Ti2AlN in P63/mmc, interstitial Cu | r²SCAN | binding energy (BE) of one additional Cu atom -1.21 eV | relaxation volume Ω$_{rel}$ of an interstitial copper atom 9.4 Å³ | M$_{tot}$(host cell + one Cu atom) − M$_{tot}$(host cell) 0.00 μB
CoFe$_2$Sn$_3$ in Cmmm, #65, interstitial Cu atom | r²SCAN | binding energy (BE) of one additional Cu atom -0.74 eV | relaxation volume Ω$_{rel}$ of an interstitial copper atom 1.0 Å³ | M$_{tot}$(host cell + one Cu atom) − M$_{tot}$(host cell) -0.15 μB
ordered TiGe$_{0.5}$Si$_{1.5}$ in C222$_1$, #20, interstitial Cu atom | r²SCAN | binding energy (BE) of one additional Cu atom -1.57 eV | relaxation volume Ω$_{rel}$ of an interstitial copper atom 18.5 Å³ | M$_{tot}$(host cell + one Cu atom) − M$_{tot}$(host cell) 0.00 μB
weberite-type La3TaO7 in Cmcm, interstitial Cu | r²SCAN | binding energy (BE) of one additional Cu atom -3.36 eV | relaxation volume Ω$_{rel}$ of an interstitial copper atom 7.6 Å³ | M$_{tot}$(host cell + one Cu atom) − M$_{tot}$(host cell) 1 μB
Cd$_2$Mg$_2$Se$_3$Te in C2, #5, interstitial Cu atom | r2SCAN+rVV10 (remark: may include the filling of a band) | binding energy (BE) of one additional Cu atom -2.31 eV
Al$_7$C$_3$N$_3$ in P6$_3$mc, #186, interstitial Cu atom | r²SCAN | binding energy (BE) of one additional Cu atom -2.50 eV | relaxation volume Ω$_{rel}$ of an interstitial copper atom 9.0 Å³ | M$_{tot}$(host cell + one Cu atom) − M$_{tot}$(host cell) 0.00 μB